Computed values

TiN on 1.8 nm HfO2 and 0.7 nm SiO2, cap plane with 1 Sc, oxygen plane with 3 vacant, contact plane with 4 vacant
functional: our DFT code (PBE)
threshold gate voltage: 0.00472 V
log₁₀(J_gate): -2.62 A/cm²
effective work function: 4.21 eV
separation work: 8.25 J m⁻²

TiC metal gate on 2.2 nm of HfO2 over 0.4 nm of SiO2 with 1 lanthanum atom(s) in the capping plane, 3 oxygen-plane and 4 contact-plane sites vacant, and 1 nitrogen plus 2 oxygen atoms in the second plane
functional: VASP (PBE)
threshold gate voltage: 0.340 V
channel sheet carrier density: 6.64 10¹²/cm²
effective work function: 4.53 eV